formula & space group & case & method & shear modulus G at small strain [GPa] \\
\hline
W (wolfram) & Pm-3n & A15-type structure, fully relaxed shear deformation in the (001)[010] system & r²SCAN & 108 \\
NbSi2 (niobium disilicide) & P6222 & C40-type structure, fully relaxed shear deformation in the (0001)[01-10] system & r²SCAN & 146 \\